LaFeSi (P4/nmm) (+0.5% uniaxial strain along [110]) was studied in DFT (PBEsol), where its lowest optical phonon at the zone centre (negative if imaginary) equals 96.85 cm⁻¹.

Within PET-OMat-S (machine-learned potential), K$_3$Mo$_2$O$_7$Cl (P6$_3$/mmc) is found to have a lowest optical phonon at the zone centre (negative if imaginary) of 33.38 cm⁻¹.